Calculated properties

wurtzite GaN, Rh(Ga), charge -1, spin 3/2, about C3v symmetry, nucleus: Ga with 4 N at 1.95 Å, 5.19 Å from the atom with the most spin by DD-PBE0 on HSE06 geometries (remark: the isotropic part lacks core polarization) => A_iso(⁶⁹Ga) 5.82 MHz, dipolar hyperfine coupling T(⁶⁹Ga) (A∥ = A_iso + 2T) 0.46 MHz